Calculated properties

At the r²SCAN level, a Ga atom (bonded to 4 O; 3.84 Å from the defect) at an O vacancy holding one H (charge +1; as H on metal; the missing O was bonded to 1 In, 1 Ga and 2 Zn; nearest metals Zn at 1.8 Å, In at 2.2 Å, Zn at 2.3 Å, Zn at 3.0 Å and Ga at 3.1 Å) in InGaZnO4 quenched into the amorphous state at 3 K ps⁻¹ (remark: such values missed their lab check; a learned potential made the glass) shows a ⁷¹Ga C_Q of 7.4 MHz and an asymmetry parameter of the nuclear quadrupole interaction of 0.40.